Computed values

- amorphous InGaZnO₄ (a-InGaZnO₄), In atom (with a share of the trapped electrons; neighbours O at 2.15, 2.25, 2.29 and 2.31 Å; nearest metal Zn at 2.88 Å; 2.98 Å from the defect) at interstitial H (charge -1; as a hydroxyl; nearest metals Zn at 2.3 Å, Ga at 2.3 Å, Ga at 2.5 Å, Ga at 2.6 Å and Zn at 2.9 Å): HSE06 on r2SCAN geometries (remark: such values missed their lab check, which had only other elements; a learned potential made the glass; it may ionize in a larger cell; metals trap two of the electrons, and in HSE06 such forms are almost never as stable as charge +1) ¹¹⁵In quadrupolar coupling constant C_Q -290 MHz, asymmetry parameter η of the electric field gradient tensor 0.47